DFT results

ordered In₀.₇₅Ga₀.₂₅Sb₀.₇₅As₀.₂₅ (space group Pm, No. 6) was studied in r2SCAN (remark: doubtful: this method may have relaxed the cell to another structure than the given one), where its enthalpy of mixing ΔH_mix from the Amm2 end members In₃GaAs₄ and In₃GaSb₄ equals 7.678 meV atom⁻¹.